Simulation summary

[DFT-r2SCAN] La2RhIrO6 (C2/m), temperature: 300: κL along c at 300 K (r2SCAN-BTE) = 15.45 W m-1 K-1
[DD-RSH-CAM with spin-orbit coupling] hexagonal yttrium sulfide fluoride (YSF) (#187): calculated electronic band gap = 3.28 eV